At the ωB97M-V//ωB97X-D3(BJ) level, the gas-phase dissociation MoO2(Me-amd) → MoO(Me-amd) + O (Me-amd: N,N'-dimethylacetamidinato) (remark: not checked against measurements) shows a BDE at 0 K of 6.74 eV. At the PBE0-D3(BJ)//ωB97X-D3(BJ) level, the unimolecular decomposition of SiH2(NiPr2)(g) to SiH(NiPr2)(g) and H(g) (remark: not checked against measurements) shows a BDE at 0 K of 2.21 eV. At the CCSD(T)//ωB97X-D3(BJ) level, the gas-phase dissociation BMe2(OAc) → BMe(OAc) + CH3 (remark: not checked against measurements) shows a BDE at 0 K of 3.50 eV. At the B2GP-PLYP-D3(BJ)//ωB97X-D3(BJ) level, MoO2Cl(OH) → MoO2Cl + OH (gas phase) (remark: not checked against measurements) shows a BDE at 0 K of 4.68 eV. At the ωB97M-V//ωB97X-D3(BJ) level, the gas-phase dissociation SnMeBr → SnBr + CH3 (remark: not checked against measurements) shows a BDE at 0 K of 2.34 eV. At the CCSD(T)//ωB97X-D3(BJ) level, PO2(OH) → PO2 + OH (gas phase) (remark: not checked against measurements) shows a BDE at 0 K of 4.53 eV. According to PBE0-D3(BJ)//ωB97X-D3(BJ), the unimolecular decomposition of ReO2H(g) to ReO2(g) and H(g) (remark: not checked against measurements; a ground state's spin is unsure) has a BDE at 0 K of 3.21 eV. At the ωB97M-V//ωB97X-D3(BJ) level, the gas-phase dissociation AlH2(NHMe) → AlH(NHMe) + H (remark: not checked against measurements) shows a BDE at 0 K of 3.72 eV. According to PBE0-D3(BJ)//ωB97X-D3(BJ), the gas-phase dissociation Ga(MeCp)Me2 → Ga(MeCp)Me + CH3 (remark: not checked against measurements) has a BDE at 0 K of 3.06 eV. At the CCSD(T)//ωB97X-D3(BJ) level, the gas-phase dissociation GeH3(OMe) → GeH3 + OCH3 (remark: not checked against measurements) shows a BDE at 0 K of 3.78 eV. At the ωB97M-V//ωB97X-D3(BJ) level, the unimolecular decomposition of CF3OCF3(g) to CF3OCF2(g) and F(g) (parent molecule: bis(trifluoromethyl) ether) (remark: not checked against measurements) shows a BDE at 0 K of 5.44 eV. According to CCSD(T)//ωB97X-D3(BJ), the unimolecular decomposition of RuO2Cl2(g) to RuOCl2(g) and O(g) (remark: not checked against measurements; some of this molecule's thresholds have a large triples correction; a ground state's spin is unsure; spin-contaminated) has a BDE at 0 K of 3.92 eV. According to PBE0-D3(BJ)//ωB97X-D3(BJ), the gas-phase dissociation NiCl2(NHMe2) → NiCl2 + HNMe2 (remark: not checked against measurements) has a BDE at 0 K of 1.42 eV. According to B2GP-PLYP-D3(BJ)//ωB97X-D3(BJ), the unimolecular decomposition of CoCl(OH)(g) to Co(OH)(g) and Cl(g) (remark: not checked against measurements) has a BDE at 0 K of 4.62 eV. According to CCSD(T)//ωB97X-D3(BJ), the gas-phase dissociation AgMe → Ag + CH3 (remark: not checked against measurements) has a BDE at 0 K of 1.85 eV. At the PBE0-D3(BJ)//ωB97X-D3(BJ) level, the unimolecular decomposition of SbOBr2(g) to SbBr2(g) and O(g) (remark: not checked against measurements) shows a BDE at 0 K of 2.90 eV. At the r2SCAN-D4//ωB97X-D3(BJ) level, the gas-phase dissociation WF5(OSiMe3) → WF5 + OSiMe3 (remark: not checked against measurements) shows a BDE at 0 K of 4.88 eV. At the r2SCAN-D4//ωB97X-D3(BJ) level, the gas-phase dissociation Hf(OiPr) → Hf + OiPr (remark: not checked against measurements; an atom's spin-orbit lowering may be too small) shows a BDE at 0 K of 5.22 eV. At the r2SCAN-D4//ωB97X-D3(BJ) level, the unimolecular decomposition of CrOBr3(g) to CrOBr2(g) and Br(g) (remark: not checked against measurements) shows a BDE at 0 K of 2.21 eV. According to B2GP-PLYP-D3(BJ)//ωB97X-D3(BJ), the gas-phase dissociation CH2SiMe3 → CH3Si(CH2)CH3 + CH3 (parent molecule: trimethylsilylmethyl radical) (remark: not checked against measurements) has a BDE at 0 K of 2.25 eV. According to ωB97M-V//ωB97X-D3(BJ), the unimolecular decomposition of FeOBr2(g) to FeOBr(g) and Br(g) (remark: not checked against measurements; the double hybrid and the other functionals disagree) has a BDE at 0 K of 1.53 eV. At the PBE0-D3(BJ)//ωB97X-D3(BJ) level, the gas-phase dissociation Nb(NEt2) → Nb + NEt2 (remark: not checked against measurements) shows a BDE at 0 K of 3.33 eV. At the PBE0-D3(BJ)//ωB97X-D3(BJ) level, the reaction ScI(g) → Sc(g) + I(g) (remark: not checked against measurements; includes a large, rough spin-orbit shift; a ground state's spin is unsure) shows a BDE at 0 K of 3.31 eV. At the ωB97M-V//ωB97X-D3(BJ) level, the gas-phase dissociation Hf(MeCp)(NMe2)3 → Hf(MeCp)(NMe2)2 + NMe2 (remark: not checked against measurements) shows a BDE at 0 K of 3.93 eV.